{"compound": "hexagonal Cu3Sn(0001)", "space_group": "P63/mmc, no. 194", "system": "8.5 Å film", "method": "MACE-MPA-0 (machine-learned potential)", "E_surf [J m⁻²]": 0.84}
{"compound": "trigonal CuAl3(10-10)", "space_group": "P-3m1, no. 164", "system": "4.8 Å film", "method": "EAM (force field)", "E_surf [J m⁻²]": 0.98}
{"compound": "trigonal Ge2SiC(11-20)", "space_group": "P3m1, no. 156", "system": "7.1 Å film", "method": "DFT (PBEsol)", "E_surf [J m⁻²]": 0.75}
{"compound": "α-HAlO2(010)", "system": "5.7 Å film", "method": "DFT (r2SCAN)", "remark": "doubtful: it includes the strain energy of another functional's geometry", "E_surf [J m⁻²]": 1.63, "expt.": "HAlO2 (boehmite, Cmcm): mean surface energy = 0.5 J/m²"}
{"compound": "Al4PAs3", "space_group": "Cm", "system": "(010) surface, 9.9 Å film", "method": "PET-OMat-S+D3(BJ) (machine-learned potential)", "E_surf [J m⁻²]": 0.92}
{"compound": "HfZr2N3", "space_group": "P-3m1", "system": "(10-10) surface, 8.3 Å film", "method": "DFT (PBEsol)", "E_surf [J m⁻²]": 2.85}
{"compound": "zinc-blende CdTe", "space_group": "F-43m", "system": "(110) surface, 9.3 Å film", "method": "LAK", "remark": "doubtful: it includes the strain energy of another functional's geometry", "E_surf [J m⁻²]": 0.28}
{"compound": "monoclinic YTaO4(001)", "space_group": "P21, no. 4", "system": "15.9 Å film", "method": "MACE-MPA-0+D3(BJ) (machine-learned potential)", "E_surf [J m⁻²]": 2.12}
{"compound": "B2 WMo", "space_group": "Pm-3m", "system": "(110) surface, 13.5 Å film", "method": "DFT (PBE)", "E_surf [J m⁻²]": 3.04}
{"compound": "rocksalt ZnO(001)", "space_group": "Fm-3m, no. 225", "system": "19.2 Å film", "method": "PET-OMAD-S (machine-learned potential)", "E_surf [J m⁻²]": 0.68}
{"compound": "rhombohedral HfTaSi2(11-20)", "space_group": "R-3m, no. 166", "system": "3.7 Å film", "method": "MACE-MPA-0 (machine-learned potential)", "E_surf [J m⁻²]": 1.65}
{"compound": "tetragonal SrAl4(100)", "space_group": "I4/mmm, no. 139", "system": "6.6 Å film", "method": "DFT (PBEsol)", "E_surf [J m⁻²]": 0.95}
{"compound": "orthorhombic PtPdSi2(010)", "space_group": "Pmc21, no. 26", "system": "12.0 Å film", "method": "DFT (PBE)", "remark": "doubtful: it includes the strain energy of another functional's geometry", "E_surf [J m⁻²]": 1.97}
{"compound": "K2NaAlF6", "space_group": "Fm-3m", "system": "(110) surface, 8.6 Å film", "method": "DFT (PBEsol)", "E_surf [J m⁻²]": 0.51}
{"compound": "RuNiGaAl", "space_group": "P4mm", "system": "(110) surface, 4.2 Å film", "method": "DFT (PBEsol)", "E_surf [J m⁻²]": 2.05}
{"compound": "tetragonal NiAgIn4(100)", "space_group": "I422, no. 97", "system": "13.6 Å film", "method": "DFT (PBE)", "E_surf [J m⁻²]": 0.49}
{"compound": "tetragonal RuSn2(101)", "space_group": "I4/mcm, no. 140", "system": "4.2 Å film", "method": "PET-OMat-S (machine-learned potential)", "E_surf [J m⁻²]": 0.85}
{"compound": "cerussite (PbCO3)", "space_group": "Pnma", "system": "(010) surface, 10.3 Å film", "method": "WC", "E_surf [J m⁻²]": 0.54}
{"compound": "hexagonal CoFe(11-20)", "space_group": "P-6m2, no. 187", "system": "8.7 Å film", "method": "MACE-MPA-0 (machine-learned potential)", "E_surf [J m⁻²]": 2.34}
{"compound": "orthorhombic TaNi3(100)", "space_group": "Pmmn, no. 59", "system": "6.3 Å film", "method": "EAM (force field)", "E_surf [J m⁻²]": 2.04}
{"compound": "tetragonal CuBiOTe(100)", "space_group": "P4/nmm, no. 129", "system": "4.1 Å film", "method": "DFT (r2SCAN)", "remark": "doubtful: it includes the strain energy of another functional's geometry", "E_surf [J m⁻²]": 0.33}
{"compound": "tetragonal MoGeSi(110)", "space_group": "I4mm, no. 107", "system": "11.6 Å film", "method": "PET-OMat-S (machine-learned potential)", "E_surf [J m⁻²]": 1.67}
{"compound": "rhombohedral InAl4Sb5(11-20)", "space_group": "R3m, no. 160", "system": "8.8 Å film", "method": "DFT (PBEsol)", "E_surf [J m⁻²]": 0.56}
{"compound": "rhombohedral InCu3O2(0001)", "space_group": "R-3m, no. 166", "system": "9.8 Å film", "method": "SevenNet-0 (machine-learned potential)", "E_surf [J m⁻²]": 0.25}